DFT results

[PBEsol] Mg3Be2Se5 (R3m, #160): V/N = 22.2 Å3/atom
[PET-OMAD-S (machine-learned potential)] PNO (Cc, #9), +1.5% (001) biaxial strain: V/N = 13.0 Å3/atom
[LDA] MoNb3 (Immm, #71): V/N = 16.6 Å3/atom
[SCAN+rVV10] CsKBrI (R3m): V/N = 44.9 Å3/atom